When the (11-20) surface of Cs2AgGaCl6 (space group P-3m1) (11.1 Å film) is calculated with PBE, the surface energy γ is 0.1 J m⁻².

We ran PBEsol on alpha-elemental gallium(010) surface (t_film = 15.3 Å) and found that its surface energy γ is 1.0 J m⁻². Measurements on Ga (Cmce) find a mean surface energy of 0.77 J/m² (293 K).